Computed values

According to RPBE//rev-vdW-DF2, the reaction ZnCl* + H* → Zn* + HCl* on Ir(111) (remark: no saddle was found on the path; the top lies below the separated reactants or products) has an energy of the proposed path's top above the separately adsorbed reactants of 1.44 eV.

At the r2SCAN+rVV10//rev-vdW-DF2 level, the elementary step HCOOH* + Cl* → HCOO* + HCl* on Mo(111) (remark: the same calculation in rev-vdW-DF2 missed its lab check; freeing the products takes more than this barrier; no saddle, and the path may rise further; a reactant or product has no intact minimum) shows an energy of the proposed path's top above the separately adsorbed reactants of 1.21 eV.

According to r2SCAN+rVV10//rev-vdW-DF2, the reaction CuI* + H* → Cu* + HI* on Cu(111) (remark: the same calculation in rev-vdW-DF2 missed its lab check; probably too high; no saddle, and the path may rise further; the top lies below the separated reactants or products) has an energy of the proposed path's top above the separately adsorbed reactants of 1.92 eV.

At the rev-vdW-DF2 level, the Langmuir–Hinshelwood step ScI* + H* → Sc* + HI* on the Al/Sc-terminated (111) face of Al3Sc (remark: this method missed its lab check; no saddle, and the path may rise further; the top lies below the separated reactants or products) shows an energy of the proposed path's top above the separately adsorbed reactants of 2.52 eV.

According to r2SCAN+rVV10//rev-vdW-DF2, the reaction step from Al(CH3)3* and RuF5* to Al(CH3)3F* and RuF4* on the Ru(0001) facet (remark: the same calculation in rev-vdW-DF2 missed its lab check; a lower path, on which other bonds change too, may exist; no saddle, as the path falls straight to the products; further bonds break past the saddle) has an energy of the proposed path's top above the separately adsorbed reactants of 0.40 eV.